First-principles data

compound & system & functional & remark & result \\
\hline
a-SiO2 (4.1 OH/nm²) & C atom (in C4H11OSi; bonded to 3 H and C) of the adsorbed product of the step O-H* + SiMe3(OEt) → O-SiMe2(OEt)* + CH4, coverage 0.69 per nm² & PBEsol ΔSCF on r²SCAN+rVV10 geometries & not checked against measurements; one small patch, and a learned potential made the glass; the surface is metastable, as it has a lower form; the product may have lower forms & core-level C 1s binding-energy shift (relative to C bonded to 3 H and C in gaseous SiMe3(OEt)) -0.14 eV \\
hydroxylated (-111) surface of monoclinic HfO2 with 2.3 terminal and 2.3 bridging OH groups per nm² & C atom (in C3H9HfO3; bonded to 3 H and O; one of 3 alike) of the adsorbed product of the step O-H* + Hf(OMe)4 → O-Hf(OMe)3* + MeOH, coverage 0.76 per nm² & HSE06 ΔSCF on r²SCAN+rVV10 geometries & not checked against measurements; the product may have lower forms & core-level C 1s binding-energy shift (relative to C bonded to 3 H and O in gaseous Hf(OMe)4) 0.01 eV \\
Ru(0001) surface with a monolayer of hydrogen adsorbed at fcc hollow sites & C atom (in C6H12; bonded to 3 H and C; one of 2 alike) of reacted 3-hexyne (turned into C6H11 (with H from the slab, on H and Ru)), coverage 0.99 per nm² & PBEsol ΔSCF on r²SCAN+rVV10 geometries & not checked against measurements; other products may be lower & core-level C 1s binding-energy shift (relative to C bonded to 3 H and C in gaseous hexyne, after adding the adsorbate-free surface's work function) -1.30 eV \\